Computed values

rhombohedral La2H5 in R-3m, #166 by r2SCAN+rVV10, from the Fermi surface => direction-averaged plasma frequency 2.15 eV
tetragonal NiThSi in I41md, #109 by r2SCAN+rVV10 => crystal density 9.17 g/cc, formation energy with respect to competing phases -32 meV/atom, cohesion energy 6.19 eV/atom, N(EF) 0.76 per eV per atom
trigonal Nb2LiSe4 in P-3m1, #164 by linear response in r2SCAN => total EPC strength 0.96
rhombohedral Ag3O2 in R-3m, #166 by r²SCAN => crystal density 7.16 g/cc, cohesion energy 2.89 eV/atom, N(EF) 0.592 per eV per atom
L12 PdCu3 in Pm-3m by r²SCAN => bulk modulus B 169 GPa
orthorhombic CaF2 in Pnma, #62 by r²SCAN => E_form -4.21 eV/atom; vs experimental value: CaF2 (fluorite, Fm-3m): formation enthalpy -1219.6 kJ/mol (298 K)
cubic Cs2SiCl6 in Fm-3m, #225 by LDA => inverse absorption coefficient α⁻¹ at 30.4 nm from time-dependent density functional theory 182.1 nm, inverse absorption coefficient α⁻¹ at 58.4 nm from time-dependent density functional theory 10.2 nm, 30.4 nm reflectivity calculated with time-dependent DFT 0.41 %, 58.4 nm reflectivity calculated with time-dependent DFT 13.1 %, absorption length ratio L_abs(30.4 nm)/L_abs(58.4 nm) 17.9
Li2MoO4 in I-4 by r²SCAN => static dielectric constant 5.2; vs experimental value: Li2MoO4 (rhombohedral R-3): static permittivity 5.61 (ceramic, microwave frequency, cold sintered, 95.7% dense)